- TiNiCoAl (P4mm), on the lattice of TiRhCoAl: GGA-PBE net magnetization 0.25 μB per atom